| formula | symmetry | method | result |
|---|---|---|---|
| ordered Sr0.75Ca0.25F2 | Pm-3m | DFT-PBE | mass density 3.93 g/cm3; cohesive energy 5.25 eV/atom |
| Na2Cu8Se5 | P3m1 | DFT-HSE06 | mass density 5.71 g/cm3; energy relative to competing phases 38 meV per atom |